When SnPb2SiCGe3 (space group Amm2, orthorhombic) is calculated with DFT (r2SCAN), the density of states within about 0.4 eV of the Fermi level is 0.132 states/eV per atom and the energy of mixing from SnSi3CGe3 and SnPb3CGe3 in the Amm2 structure is 7.841 meV/atom. We ran DFT (PBEsol) on a neutral missing Si atom (site 3 of 3) in Ni8GeSi3 (space group Pm, monoclinic) (24-atom supercell, referenced to the pure elements) and found that its formation energy is 2.5 eV. We ran LAK on O substituting for N in tantalum nitride TaN (space group P63/mmc, hexagonal) (substituted fraction x = 1/18) (remark: doubtful: it includes the strain energy of another functional's geometry) and found that its substitution energy is -0.7 eV. When the lead cadmium telluride Pb3CdTe4 (space group C2/m, monoclinic) is calculated with DFT (PBEsol), the shortest distance between two atoms is 3.033 Å. We ran DFT (PBEsol) on a 2D sheet of Bi5SbSe9 and found that its ionization energy is 5.8 eV. When GeSi2 (space group P3m1) is calculated with DFT (PBEsol), the lattice constant a is 3.902 Å and the lattice constant c is 19.11 Å. We ran DFT (PBEsol) on a (111)-oriented film of Y-In compound YIn3 (~11 Å thick, outermost In replaced by Pb) (remark: doubtful) and found that its density of states within about 0.2 eV of the Fermi level is 0.473 states/eV per atom. We ran DFT (PBEsol) on a (001) film of InI (about 12 Å thick, with Tl for the outermost In) and found that its ionization energy is 5.0 eV.